r2SCAN+rVV10 run on CO on α-cristobalite SiO2(101) with 4.9 F/nm², molecular adsorption, coverage 0.61 nm⁻² finished: deformation energy of the substrate = 0.00 eV, molecular deformation energy on adsorption = 0.00 eV, interaction energy between the distorted adsorbate and distorted surface = -0.16 eV, E_ads,nl (nonlocal dispersion part of the adsorption energy) = -0.09 eV, ΔZPE of adsorption = 0.02 eV, ω_max of the adsorbate (harmonic) = 2204 1/cm